compound  symmetry  functional  result
Ag3In8Sr3  #71  r2SCAN+rVV10  volume per atom 25 Å³/atom
INb16O80V15  #8  r²SCAN  total magnetic moment per atom 0.0 μB/atom